Calculated properties

With DFT-HSE06, we obtain for Ag migration by the interstitial mechanism in HfO2 [P21/c] (monoclinic, charge +2, unpaired electrons: 1) an E_m in the (1 0 0) plane of 2.85 eV.
Calculations on vanadium interstitial migration in 4H-CSi (2+ charge state, unpaired electrons: 3) with DFT-r2SCAN yield an E_m in the (0 0 1) plane of 3.33 eV and an upper-bound estimate of the three-dimensional migration energy barrier of 4.13 eV.